Computed values

compound  symmetry  case  theory  remark  highest zone-center phonon [cm⁻¹]
intermetallic SrMgZnGa2  #119  ε_biax = +0.75% in the (110) plane  HISS  without LO-TO splitting  238